[r²SCAN] orthorhombic IrCoSr (space group Imma): calculated band gap = 0.00 eV
[HSE06] trigonal V2ScRb3O8 (space group P-3m1): calculated band gap = 4.72 eV
[HSE06] cubic Si2O3F2 (space group I213): calculated band gap = 8.19 eV
[GGA-PBE] PrBeSi (space group P63/mmc) (remark: 4f levels left out): calculated band gap = 0.00 eV
[HSE06] trigonal W2CaO7 (space group P312): calculated band gap = 6.16 eV
[GGA-PBE] orthorhombic Zr2FeO5 (space group Cmcm): calculated band gap = 0.29 eV
[r²SCAN+rVV10] Li10Tl2S7 (space group P3m1): calculated band gap = 0.77 eV
[evGW0] tetragonal ZrGeO4 (space group I41/a): calculated band gap = 6.62 eV
[r²SCAN] orthorhombic Ti2ZrO (space group Cmmm): calculated band gap = 0.00 eV
[r²SCAN+U] CrVF5 (space group C2/c): calculated band gap = 1.27 eV
[r²SCAN+rVV10] KNiO (space group C2/m): calculated band gap = 0.43 eV
[r²SCAN] Cs2La9S9 (space group I4/mmm): calculated band gap = 0.00 eV